First-principles data

Crystal	Symmetry	System	experiment	Functional	Calculated E$_g$ [eV]
Ca$_4$LaSe$_5$	I4/mmm	-	-	hybrid DFT (HSE06)	0.0
In$_5$N$_2$PAs$_2$	R3m	(11$\bar{2}$0)-oriented surface, thickness t = 3.9 Å	-	DFT (r2SCAN)	1.6
Sr2GeN2	Cmce	(110) surface, 9.7 Å film	-	rev-vdW-DF2	0.5
SrCuZnGe$_2$	P4/nmm	(100)-oriented surface, thickness t = 4.3 Å	-	hybrid DFT (HSE06)	0.0
rhombohedral La$_2$CoMnO$_6$	-	(11$\bar{2}$0)-oriented surface, thickness t = 10.9 Å	-	hybrid DFT (HSE06)	1.6
VIr$_3$	P6$_3$/mmc	(0001)-oriented surface, thickness t = 4.3 Å	-	hybrid DFT (HSE06)	0.0
MgAsTe$_2$Br	C2/m	-	-	GW (G₀W₀@r²SCAN)	1.6
Ba$_2$Ca$_7$	P$\bar{3}$1m	-	-	r²SCAN+D3(BJ)	0.0
Ag$_2$RuBr$_6$	R$\bar{3}$	2D slab, 1 layer thick	-	HSE06+D3(BJ)	0.8
HfAgGe$_2$	P4/nmm	(101)-oriented surface, thickness t = 7.1 Å	-	hybrid DFT (HSE06)	0.0
Ge2Bi2Se5	P-3m1	sheet, 1 layer	-	hybrid DFT (HSE06)	1.1
Pb3SSeTe	C2/m	(100) surface, 13.0 Å film	-	hybrid DFT (HSE06)	1.1
Rh$_2$In$_3$	P$\bar{3}$m1	(0001)-oriented surface, thickness t = 16.4 Å	-	DFT (r2SCAN)	0.0
BaTiO$_3$	C2/m	(001)-oriented surface, thickness t = 18.1 Å	BaTiO3 (P4mm): band gap 3.3 eV (n-type)	HISS+SOC	5.5
MoAl	P4/nmm	(100)-oriented surface, thickness t = 8.0 Å	-	hybrid DFT (HSE06)	0.0
Pt$_2$B	-	(10$\bar{1}$1) slab, thickness of about 10 Å, with substitution of the outermost Pt by Au	-	DFT (PBEsol)	0.0